Stillinger-Weber (force field) gives trigonal Zn2SSe (space group No. 156) (ordered P3m1 structure with 38% unlike-atom pairs) a mean atomic volume of 21.4 A^3/atom.